First-principles data

Q: What does r²SCAN molecular dynamics give for the recoil ejection of Ru from the surface of O-modified Ru(0001) (5.3 O nm⁻² added to the bare surface) (kick along the outward normal to Ru, 9 Ru-Ru and 2 Ru-O bonds to the surface, 1.21 Å below the highest atom, 0.76 nm² cell at 0 K, one trajectory at 11.19 eV recoil)?
A: The F_restoring on Ru at t = 13.1 fs is 4.88 eV/Å, the F_restoring on Ru at t = 24.27 fs is 2.16 eV/Å, the F_restoring on Ru at t = 38.78 fs is 2.05 eV/Å, the F_restoring on Ru at t = 51.82 fs is 2.55 eV/Å, the F_restoring on Ru at t = 69.2 fs is 2.36 eV/Å and the F_restoring on Ru at t = 87.2 fs is 2.56 eV/Å.